{"formula": "polar orthorhombic (Pca21) HfO2", "case": "film orientation (101), biaxial strain ε = +1%", "xc": "DFT (LDA)", "remark": "not checked against measurements", "direction-averaged clamped-strain static permittivity": 21.9, "film k value (static, out-of-plane, fixed strain)": 20.0, "⟨ε_∞⟩": 5.16, "clamped static relative permittivity along a (long axis)": 19.4, "κ along b (static, fixed strain)": 24.9, "ε_c at fixed strain (static, polar axis)": 21.5}
{"formula": "a-InGaZnO4 obtained at a quenching rate of 270 K ps⁻¹", "case": "O atom (neighbours Zn at 1.89 Å (which has 4 O), Zn at 1.97 Å (5 O), In at 2.09 Å (6 O)), quenched, defect-free, sample ID 2, 1 eV broadening applied, energy calibrant: measured ZnO peak", "xc": "r²SCAN with half a core hole", "remark": "not checked against measurements; a learned potential made the glass", "O K-edge absorption cross section at the 1st of 3 peaks [Mb]": 0.91, "cross section at the 2nd of 3 maxima in the O K-edge NEXAFS [Mb]": 1.02, "O K-edge XANES intensity at the top of peak 3 of 3 (as a cross section) [Mb]": 0.48}
{"formula": "α-cristobalite-type SiO2(101) with 4.9 CH3/nm² attached to surface silicon atoms", "case": "surface C atom (bonded to 3 H, and to N of the adsorbate; 1.1 Å above the adsorbate-free surface's top heavy atom) beside reacted NF3 (split into CH3F2N (with CH3 from the slab, with no bond to the surface) and F (on Si)), 0.61 nm⁻² coverage", "xc": "r²SCAN ΔSCF on r²SCAN+rVV10 geometries", "remark": "its lab check passed, but had no case like this; other products may be lower", "binding energy E_b of the carbon 1s level with respect to the vacuum level of the surface without adsorbates (calibrated to one measured line) [eV]": 291.28}
{"formula": "reaction MoHCp(CO)3* + O* → MoH(cyclo[CCHCHCHCH])(CO)3* + OH* on Mo(110)", "xc": "harmonic transition-state theory on optB88-vdW//rev-vdW-DF2", "remark": "the same calculation in rev-vdW-DF2 missed its lab check on barriers; a much lower path may exist", "log10 k_fwd (s⁻¹ per site, unit coverages) at 200 °C": -17.1, "log10 k_fwd (s⁻¹ per site, unit coverages) at 300 °C": -11.7, "log10 k_fwd (s⁻¹ per site, unit coverages) at 400 °C": -7.8, "log10(k_rev/s⁻¹) at 300 °C, per site at unit coverages": -3.6}
{"formula": "wurtzite-type AlN with beryllium substituted on 25% and silicon on 25% of the cation sites", "case": "unstressed single-domain crystal, disorder represented by a single Al24Be12Si12N48 quasirandom cell", "xc": "DFT-HSE06", "remark": "the same calculation in r2SCAN+rVV10 missed its lab check", "piezoelectric modulus d33 [pm/V]": 3.4, "piezoelectric modulus d31 [pm/V]": -1.3, "piezoelectric modulus d15 [pm/V]": -1.3, "d33,f (clamped film, along c) [pm/V]": 2.76}
{"formula": "CH3OH adsorbed on Ir(211)", "xc": "rev-vdW-DF2", "adsorption-induced change in zero-point energy [eV]": 0.05, "net QTAIM charge on the adsorbate [e]": 0.09, "work-function difference between the surface with and without the adsorbate, one adsorbate per 1.09 nm² [eV]": -0.64, "highest harmonic vibrational frequency of the adsorbate [cm⁻¹]": 3432}
{"formula": "gaseous SbCl2(NHtBu)", "xc": "PBE0-D3(BJ)", "shortest centre–ligand Sb–Cl bond length [Å]": 2.348, "longest Sb-Cl bond length, centre to ligand [Å]": 2.389, "interatomic distance between the central antimony atom and the nitrogen atom of the ligand [Å]": 1.987, "intrinsic atomic orbital (IAO) charge of the central Sb atom [e]": 1.10, "q_Bader(Sb), central atom [e]": 1.62}
{"formula": "clean Rh(111)", "case": "surface Rh atom (bonded to 9 Rh, and to C of the adsorbate; level with the adsorbate-free surface's top heavy atom; one of 3 alike) beside the adsorbed product of the step InMe3 → InMe2* + Me*, 1.01 nm⁻² coverage", "xc": "r²SCAN ΔSCF on r²SCAN+rVV10 geometries", "remark": "its lab check passed, but had no case like this; the product may have lower forms", "Rh 3d5/2 XPS peak position on a Fermi-referenced binding-energy scale calibrated with one measured line [eV]": 306.94, "ΔE_B(Rh 3d5/2) relative to the substrate line [eV]": -0.28, "Rh 3d5/2 initial-state shift vs. the substrate line [eV]": -0.34, "ΔBE_final(Rh 3d5/2) vs. substrate peak [eV]": 0.06}
{"formula": "aqueous cleavage of the Si-O bond of Si(CH3)3-OSi(OH)3 (a cluster model of a silylated oxide or low-k film) by HF", "case": "microsolvated by 3 extra waters, 1 mol/L etchant, associative route", "xc": "ωB97M-V/SMD//B3LYP-D4", "remark": "this method missed its lab check", "electronic energy ΔE of the prereaction complex referenced to the free reactants [kJ/mol]": -44.0, "relative electronic energy of TS1 (Si–F formation and 2 H transfers, separated reactants taken as zero) [kJ/mol]": 42.7, "E_elec rel. to isolated reactants (INT, adduct) [kJ/mol]": 37.7, "electronic energy at the second saddle point (breaking Si···O bond, 2 transfers of H) with the separated reactants taken as zero [kJ/mol]": 41.9, "electronic energy ΔE of the product complex referenced to the free reactants [kJ/mol]": -48.6}
{"formula": "H interstitial in amorphous In-Ga-Zn-O (In:Ga:Zn = 2:1:2)", "xc": "DFT-r2SCAN", "remark": "a learned potential made the glass; not checked against measurements; some of its traps are shallow in r2SCAN, and may ionise in a larger cell", "standard deviation over sites of the energy difference ΔE (hydroxyl adjacent to two trapped electrons minus hydride) at charge -1 [eV]": 0.34}
{"formula": "zirconium (Zr)", "sg": "P6_3/mmc, no. 194", "case": "interstitial N atom (N_i), energetically preferred site, N with 6 neighboring Zr", "xc": "DFT-r2SCAN", "energy quantum of the softest of the three localised nitrogen vibrations with the host held fixed [meV]": 58, "second-lowest of the three local vibrational mode energies of N (host atoms fixed) [meV]": 60, "highest N vibrational frequency ħω in the rigid-lattice approximation [meV]": 60}
{"formula": "gaseous Co(CO)2(NO)(NH3)", "case": "name: amminedicarbonyl(nitrosyl)cobalt", "xc": "binary-encounter-Bethe (BEB) theory on Hartree-Fock orbitals with an ωB97M-V threshold", "remark": "not checked against measurements; its ionization threshold is unsure; Hartree-Fock's electronic state may differ from DFT's; spin-contaminated", "total electron ionization (EI) cross-section maximum [Å²]": 13.2, "electron energy at the ionization cross section maximum [eV]": 102}
{"formula": "non-crystalline In–Ga–Zn oxide with [In]:[Ga]:[Zn] = 3:1:2", "case": "O atom (bonded to 2 In and 1 Ga; 2.58 Å from the defect) at an O vacancy holding two H (charge 0; as two H on metals; the missing O was bonded to 2 In, 1 Ga and 1 Zn; nearest metals In at 2.1 Å, In at 2.1 Å, Ga at 2.3 Å, Zn at 2.8 Å and Ga at 3.3 Å)", "xc": "DFT-r2SCAN", "remark": "such values missed their lab check; a learned potential made the glass; includes a lasting rearrangement of the glass", "nuclear quadrupole coupling constant C_Q of ¹⁷O [MHz]": 5.48, "asymmetry η_Q of the quadrupole coupling tensor": 0.43}
{"formula": "gaseous B(allyl)Me2", "case": "name: (allyl)dimethylborane", "xc": "B2GP-PLYP-D3(BJ)//ωB97X-D3(BJ)", "remark": "not checked against measurements; the ion is at best metastable", "AEA [eV]": -0.76, "vertical detachment energy (VDE) of the anion [eV]": 1.29}
{"formula": "surface reaction SiHBr3_ads → SiBr3_ads + H_ads on single-crystal W(110)", "xc": "rev-vdW-DF2", "remark": "not checked against measurements", "ΔE_rxn (species adsorbed separately) [eV]": -2.16}
{"formula": "w-AlN with 16.7% In on the cation sublattice, ordered as complete columns parallel to c", "case": "no applied stress or strain, modeled with an Al40In8N48 cell", "xc": "DFT-r2SCAN", "remark": "the same calculation in HSE06 missed its lab check", "calculated electronic band gap (counting any defect levels) [eV]": 3.49}
{"formula": "Cu3Au-type Zr3In", "case": "crystal structure from r2SCAN", "xc": "LAK", "average Fermi velocity [×10⁵ m/s]": 4.16}
{"formula": "gas-phase reaction InBr2 → InBr + Br", "xc": "a collision-limit estimate on r²SCAN-D4//PBE0-D3(BJ)", "remark": "not checked against measurements", "upper-limit estimate of log10(k_∞ / s⁻¹) at T = 200 °C": -2.8, "upper-limit estimate of log10(k_∞ / s⁻¹) at T = 300 °C": 0.4, "upper-limit estimate of log10(k_∞ / s⁻¹) at T = 400 °C": 2.5}
{"formula": "wurtzite AlN with Mg on 8.33% of the cation sites and Sn on 8.33% of the cation sites", "case": "stress-free, one quasi-random Al40Mg4Sn4N48 cell", "xc": "DFT (LDA)", "static dielectric tensor component ε_11 = ε_22 at constant strain (3 ∥ c)": 8.55, "low-frequency dielectric constant for E ∥ c, clamped cell": 10.36}
{"formula": "copper dialuminide (CuAl2)", "sg": "I4/mcm, no. 140", "case": "O diffusing interstitially, slowest diffusion direction, parallel to the (001) plane", "xc": "PBEsol + harmonic transition-state theory on rescaled r²SCAN geometries and vibrations", "remark": "not checked against measurements", "log10 of the diffusion coefficient in m²/s at 100 °C": -30.6, "log10 of the diffusion coefficient in m²/s at 400 °C": -19.4, "log10 of the diffusion coefficient in m²/s at 800 °C": -14.2, "apparent activation energy of the diffusion coefficient at 400 °C [eV]": 1.86, "log10 D_0 (D_0 in m²/s, T = 400 °C)": -5.5}
{"formula": "Ge-doped t-Hf0.5Zr0.5O2 (P42/nmc, 9.38% Ge on cation sites)", "case": "fully relaxed Zr15Hf14Ge3O64 supercell, one special quasi-random structure", "xc": "r²SCAN+rVV10", "remark": "not checked against measurements; the tetragonal cell is distorted, and is tetragonal only on average", "VRH bulk modulus [GPa]": 164, "arithmetic mean of the Voigt and Reuss shear moduli [GPa]": 40}
{"formula": "otherwise H-covered Si(001)-2×1", "case": "band of the bend of GeH bonded to Ge and two Si (2 modes per cell) at the reacting site after the step SiH3CH3(g) → SiH2CH3* + H* (at the two atoms of one dimer (bare Ge and bare Ge)), 2.4 nm² cell", "xc": "rev-vdW-DF2", "remark": "the product may have lower forms", "harmonic freq. (intensity-weighted avg.) [cm⁻¹]": 539}
{"formula": "reaction SiH2(OH)2(g) + e⁻ → SiH2(OH)⁺(g) + OH⁻(g) + e⁻", "xc": "PBE0-D3(BJ)//ωB97X-D3(BJ)", "remark": "not checked against measurements", "thermochemical threshold at 0 K [eV]": 11.19}
{"formula": "anatase-phase TiO2", "case": "P41212 phase, epitaxially strained in the (001) plane to match SrRuO3", "xc": "HSE06 on r²SCAN+rVV10 geometries", "remark": "not checked against measurements", "calculated electronic band gap [eV]": 3.67}
{"formula": "clean Ru(0001)", "case": "isopropoxodimethylaluminium adsorbed on a full inhibitor layer of (dimethylamino)trimethylsilane (bound by SiMe3(NMe2) → SiC5H14N* + ½ H2; 1.9 per nm²), 1.57 nm² slab cell, gas phase at 10 Pa", "xc": "transition-state theory on rev-vdW-DF2//r²SCAN+rVV10", "remark": "not checked against measurements; the inhibitors move aside, over an unknown barrier; with estimated vibrations", "base-10 logarithm of the equilibrium fractional coverage of the intact adsorbate at 250 °C, without reactions": -7.3}
{"formula": "an extra Al atom in amorphous Ta50C25N25", "case": "relaxed from the largest voids, mean over sites", "xc": "PBEsol on r²SCAN geometries", "remark": "not checked against measurements; a learned potential made the glass; the glass settled further at some sites", "formation energy in the Al-rich limit (bulk Al reference) [eV]": -0.07}
{"formula": "(Ga, Nb):ZrO2, antipolar orthorhombic Pbca, Ga/(all cations) = 6.25%, Nb/(all cations) = 6.25%", "case": "fully relaxed Zr28Ga2Nb2O64 supercell, one special quasi-random structure", "xc": "DFT-PBEsol", "remark": "not checked against measurements", "pseudocubic lattice parameter, shortest axis [Å]": 4.995, "second-longest pseudocubic lattice parameter [Å]": 5.052, "longest pseudocubic lattice parameter [Å]": 5.222}
{"formula": "osmium monosilicide (OsSi)", "sg": "Pm-3m, no. 221", "case": "interstitial O atom (O_i)", "xc": "RPBE + defect scattering theory", "remark": "not checked against measurements; spin-orbit coupling would change it", "residual resistivity per atomic percent in the dilute limit [μΩ cm per at.%]": 24.1}
{"formula": "polar Pca2₁ phase of HfO2 doped with N on 9.38% of anion sites and compensated by vacancies on 4.69% of O sites", "case": "no applied stress or strain, modeled with a Hf32O55N6 cell", "xc": "DFT-PBEsol", "remark": "not checked against measurements", "calculated electronic band gap (counting any defect levels) [eV]": 3.43}
{"formula": "zinc-blende GeSi", "sg": "F-43m", "case": "O on Ge's site", "xc": "DD-RSH-CAM", "remark": "a less sure level", "ε(0/1-) − E_v [eV]": 0.50, "E_c − ε(0/1-) [eV]": 0.51}
{"formula": "gas-phase reaction Hf(CH3O)(MeCp)2(CH3) + cyclo[NHSiH2NHSiH2] → Hf(NHSiH2NHSiH2CH3)(CH3O)(MeCp)2", "case": "second reactant: a molecular model of a silazane ring of two Si; surface modeled: silicon nitride", "xc": "PW6B95-D3(BJ)//ωB97X-D3(BJ)", "remark": "not checked against measurements; a structure keeps a stray imaginary mode", "enthalpy change of the reaction at 298 K [kJ/mol]": -138.0}
{"formula": "gaseous RuO2(OH)2", "case": "name: dihydroxodioxoruthenium", "xc": "ωB97M-V//ωB97X-D3(BJ)", "remark": "not checked against measurements; unsure, as CCSD(T) disagrees; the double hybrid and the other functionals disagree", "vertical ionisation energy (VIE) [eV]": 10.68}